detailed balance with unit sticking on r²SCAN+rVV10//rev-vdW-DF2 predicts that MoO2(acac)2 adsorbed on Mo(321) (acac: acetylacetonate) (remark: the same calculation in rev-vdW-DF2 missed its lab check on binding energies; some starts fell apart, so it may be short-lived) has a log10 of the desorption rate constant in s⁻¹ at 200 °C of -64.3, a log10 of the desorption rate constant in s⁻¹ at 300 °C of -49.3 and a log10 of the desorption rate constant in s⁻¹ at 400 °C of -38.8.
detailed balance with unit sticking on optB88-vdW//rev-vdW-DF2 gives CH3NCCH2(ads) on Ni2Al3(10-11) with Al termination (remark: the same calculation in rev-vdW-DF2 missed its lab check on binding energies) a log10 of the desorption rate constant in s⁻¹ at 200 °C of -15.3, a log10 of the desorption rate constant in s⁻¹ at 300 °C of -9.3 and a log10 of the desorption rate constant in s⁻¹ at 400 °C of -5.2.
detailed balance with unit sticking on rev-vdW-DF2 predicts that HfF3 on Hf/N-terminated HfN(100) (remark: this method missed its lab check on binding energies) has a log10 of the desorption rate constant in s⁻¹ at 200 °C of -19.8, a log10 of the desorption rate constant in s⁻¹ at 300 °C of -13.3 and a log10 of the desorption rate constant in s⁻¹ at 400 °C of -8.7.
detailed balance with unit sticking on rev-vdW-DF2 predicts that Al(N(CH3)2)Cl2/RuAl(110) (Al/Ru-terminated) (remark: this method missed its lab check on binding energies) has a log10 of the desorption rate constant in s⁻¹ at 200 °C of -10.1, a log10 of the desorption rate constant in s⁻¹ at 300 °C of -5.1 and a log10 of the desorption rate constant in s⁻¹ at 400 °C of -1.7.
detailed balance with unit sticking on rev-vdW-DF2 predicts that NiCp(NO) adsorbed on Al-terminated NiAl(100) (remark: this method missed its lab check on binding energies; an adsorbate's ring lies on the surface, and has nearly left its metal) has a log10 of the desorption rate constant in s⁻¹ at 200 °C of -23.0, a log10 of the desorption rate constant in s⁻¹ at 300 °C of -15.8 and a log10 of the desorption rate constant in s⁻¹ at 400 °C of -10.8.
detailed balance with unit sticking on r²SCAN+rVV10//rev-vdW-DF2 predicts that Ir(acac)(CO)2/Ir(100) (acac: acetylacetonate) (remark: the same calculation in rev-vdW-DF2 missed its lab check on binding energies) has a log10 of the desorption rate constant in s⁻¹ at 200 °C of -24.5, a log10 of the desorption rate constant in s⁻¹ at 300 °C of -16.9 and a log10 of the desorption rate constant in s⁻¹ at 400 °C of -11.6.
detailed balance with unit sticking on rev-vdW-DF2 predicts that RhCl(CO)2 on Rh(100) (remark: this method missed its lab check on binding energies; some starts fell apart, so it may be short-lived) has a log10 of the desorption rate constant in s⁻¹ at 200 °C of -24.6, a log10 of the desorption rate constant in s⁻¹ at 300 °C of -17.2 and a log10 of the desorption rate constant in s⁻¹ at 400 °C of -12.1.
detailed balance with unit sticking on RPBE//rev-vdW-DF2 gives SiClI3 on the Mo/Si-terminated (110) surface of tetragonal MoSi2 (remark: the same calculation in rev-vdW-DF2 missed its lab check on binding energies) a log10 of the desorption rate constant in s⁻¹ at 200 °C of 2.8, a log10 of the desorption rate constant in s⁻¹ at 300 °C of 5.3 and a log10 of the desorption rate constant in s⁻¹ at 400 °C of 7.0.